At the DFT (r2SCAN) level, Cu1 O8 Tm1 W2 [P2/c, monoclinic] shows a highest phonon frequency ω_max of 886 cm⁻¹, a maximum longitudinal phonon frequency at the Gamma point of 886 cm⁻¹, a DOS-weighted average phonon frequency ωav of 361 cm⁻¹, a Debye temp. (from avg. phonon frequency) of 692 K, a largest gap in the phonon spectrum of 9 cm⁻¹ and a zero-point energy of 67.1 meV/atom.

At the DFT (r2SCAN) level, Cu2 Se3 Si1 [Cmc2_1, orthorhombic] (remark: signs depend on the cell's orientation) shows an electro-optic tensor element r33 of -2.91 pm/V, an electro-optic tensor element r51 of 2.07 pm/V, an electro-optic tensor element r13 of 1.65 pm/V, an electro-optic tensor element r42 of 1.59 pm/V and an electro-optic tensor element r23 of 1.07 pm/V.

According to DFT (r2SCAN), Sc2VO4(AsO4) [I-4m2] has a hull distance of 1 meV/atom, a cohesive energy of the solid of 6.00 eV/atom and a density of 4.09 g/cm³.

At the DFT (r2SCAN) level, B1 Na3 O3 [P2_1/c, monoclinic] shows a mean phonon frequency ⟨ω⟩ for Na atoms of 210 cm⁻¹, a mean phonon frequency ⟨ω⟩ for B atoms of 888 cm⁻¹ and a mean phonon frequency ⟨ω⟩ for O atoms of 442 cm⁻¹.

According to DFT (r2SCAN), the Ta 4f level in calciotantite (CaTa4O11) (reference: tantalum, in space group 229) has a core-level binding energy referenced to the VBM of 23.53 eV, a core-level binding energy shift of 1.93 eV, an initial-state core-level shift of 0.15 eV and a final-state screening contribution to the chemical shift of 1.78 eV.

At the HSE06 with spin–orbit coupling level, Ga4 Hg1 P4 Se1 [R3m, rhombohedral] shows an intrinsic Seebeck coefficient along the a axis at 900 K of -530 μV/K and a c-axis Seebeck coefficient αc (undoped, T = 900 K) of -1053 μV/K.

At the DFT (r2SCAN) level, Fe1 H6 Mg1 Rb2 [P-3m1, trigonal] (at 300 K) shows a phonon frequency below which 50% of the heat is carried for a grain size of 100 nm of 154 cm⁻¹ and a phonon frequency below which 90% of the heat is carried for a grain size of 100 nm of 266 cm⁻¹.

At the r2SCAN+rVV10 level, InGeSe3 [P-31m] shows a mean phonon frequency ⟨ω⟩ for In atoms of 106 cm⁻¹, a mean phonon frequency ⟨ω⟩ for Ge atoms of 209 cm⁻¹ and a mean phonon frequency ⟨ω⟩ for Se atoms of 142 cm⁻¹.

At the DFT (r2SCAN) level, Ag2 Ga1 In1 S4 [I-4, tetragonal] (remark: signs depend on the cell's orientation) shows a r41^ion of -1.79 pm/V, a r63^ion of -1.72 pm/V, a r51^ion of -0.03 pm/V and a r13^ion of -0.09 pm/V.

At the HSE06 with spin–orbit coupling level, electrons in K4PbO4 [P-1] shows a maximum S²σ/τ at 300 K of 3.0 ×10¹⁰ W/(m K² s), a maximum S²σ/τ at 600 K of 8.2 ×10¹⁰ W/(m K² s) and a maximum S²σ/τ at 900 K of 14 ×10¹⁰ W/(m K² s).

According to DFT (r2SCAN), Ba1 O6 [C2/c, monoclinic] (remark: has imaginary modes; may be too low, without LO-TO splitting) has a highest phonon frequency ω_max of 1409 cm⁻¹.

According to r2SCAN+rVV10, matlockite-type BiOBr (at 600 K) has a cubic anharmonic force as a percentage of the harmonic force at classical thermal displacements of 22, a four-phonon share of heat-carrying phonon scattering in per cent of 19 and a coherence contribution to lattice thermal conductivity in percent of 10.